Simulation summary

ordered In0.5Al0.5P0.25Sb0.75 in P-4m2 by r2SCAN (remark: without LO-TO splitting) => highest zone-center phonon frequency 338 cm-1
YZnGa in P63mc, external pressure of 8 GPa by PBEsol (remark: without LO-TO splitting) => highest zone-center phonon frequency 248 cm-1
Be4CdTe5 in I-4m2, under uniaxial strain of -0.8% in the [001] direction by r2SCAN (remark: without LO-TO splitting) => highest zone-center phonon frequency 512 cm-1
tetragonal antiperovskite Li2HOCl by optB88-vdW (remark: without LO-TO splitting) => highest zone-center phonon frequency 3518 cm-1
open-framework elemental silicon (Si24), +1.12% shear deformation between [010] and [001] by SevenNet-0 (machine-learned potential) (remark: without LO-TO splitting) => highest zone-center phonon frequency 430 cm-1; vs measured: unstrained Si (Fd-3m): highest zone-centre phonon 523 cm⁻¹ (298 K, Raman scattering)
ZrRuCoSi2 in I-4m2 by SevenNet-0 (machine-learned potential) (remark: without LO-TO splitting) => highest zone-center phonon frequency 463 cm-1
Au3In in Pm-3m by PBEsol (remark: without LO-TO splitting) => highest zone-center phonon frequency 139 cm-1
ordered AuIn0.5Ga0.5Te2 in I-42m by PBEsol (remark: without LO-TO splitting) => highest zone-center phonon frequency 199 cm-1
CaPbF6 in Fm-3m by BLYP (remark: without LO-TO splitting) => highest zone-center phonon frequency 524 cm-1
cadmium diarsenide in I4122, under uniaxial strain of -1.5% in the [110] direction by r2SCAN (remark: without LO-TO splitting) => highest zone-center phonon frequency 257 cm-1
In2Ga4PAs5 in Pmm2, under uniaxial strain of -2.4% in the [001] direction by SevenNet-l3i5+D3(BJ) (machine-learned potential) (remark: without LO-TO splitting) => highest zone-center phonon frequency 350 cm-1
ordered Sc0.2Al0.8N in I-4m2 by PET-MAD-S 1.6+D3(BJ) (machine-learned potential) (remark: without LO-TO splitting) => highest zone-center phonon frequency 838 cm-1
B19 MoRh by PET-MAD-S 1.6 (machine-learned potential) (remark: without LO-TO splitting) => highest zone-center phonon frequency 218 cm-1
ordered Sn0.1Si0.3Ge0.6 in Cm by SevenNet-0 (machine-learned potential) (remark: without LO-TO splitting) => highest zone-center phonon frequency 337 cm-1
ordered CuAl0.5Ga0.5S2 in I-4 by PBEsol (remark: without LO-TO splitting) => highest zone-center phonon frequency 431 cm-1
Pb2MgSSe2 in Imm2, with the lattice vectors of Pb2CdSSe2 by r2SCAN (remark: without LO-TO splitting) => highest zone-center phonon frequency 205 cm-1
In6WO12 in R-3 by PBEsol (remark: without LO-TO splitting) => highest zone-center phonon frequency 800 cm-1
Na2CsNbO4 in I-42m, (001)-plane biaxial strain: -3% by PBEsol (remark: without LO-TO splitting) => highest zone-center phonon frequency 809 cm-1
Heusler MnIr2Al in Fm-3m by PET-OMat-S (machine-learned potential) (remark: without LO-TO splitting) => highest zone-center phonon frequency 311 cm-1
Au2Ni3 in I4/mmm, external pressure of 3 GPa by PBEsol (remark: without LO-TO splitting) => highest zone-center phonon frequency 241 cm-1
Mn2OSe in P3m1, at 1 GPa by N12 (remark: without LO-TO splitting) => highest zone-center phonon frequency 600 cm-1
PbZn3S2Se2 in Pm, with the lattice vectors of HgZn3S2Se2 by r2SCAN (remark: without LO-TO splitting) => highest zone-center phonon frequency 355 cm-1
chalcopyrite AgAlS2 in I-42d, +2% uniaxial strain along [001], other dimensions held by r2SCAN (remark: without LO-TO splitting) => highest zone-center phonon frequency 429 cm-1
RbScO2 in P63/mmc, under uniaxial strain of -2% in the [1-100] direction by HSE06 (remark: without LO-TO splitting) => highest zone-center phonon frequency 620 cm-1
TaAu2Cu in P4mm by PBEsol (remark: without LO-TO splitting) => highest zone-center phonon frequency 219 cm-1
ordered Hg0.5Zn0.5Se0.75Te0.25 in Cm, (001)-plane biaxial strain: -2.4% by Stillinger-Weber (force field) (remark: without LO-TO splitting) => highest zone-center phonon frequency 313 cm-1
Pb4CdSnS6 in P-3m1 by PET-MAD-S 1.6 (machine-learned potential) (remark: without LO-TO splitting) => highest zone-center phonon frequency 255 cm-1
TaSiCSn in R3m by PBEsol (remark: without LO-TO splitting) => highest zone-center phonon frequency 881 cm-1
HfNbWAl9 in Fmm2 by PBEsol (remark: without LO-TO splitting) => highest zone-center phonon frequency 382 cm-1
disilicon hexabromide in R-3 by r²SCAN+D3(BJ) (remark: without LO-TO splitting) => highest zone-center phonon frequency 554 cm-1
ordered In0.75Al0.25P0.5Sb0.5 in Pmm2 by PET-OMat-S+D3(BJ) (machine-learned potential) (remark: without LO-TO splitting) => highest zone-center phonon frequency 361 cm-1
TaNb2Bi3 in I41md by r2SCAN (remark: without LO-TO splitting) => highest zone-center phonon frequency 207 cm-1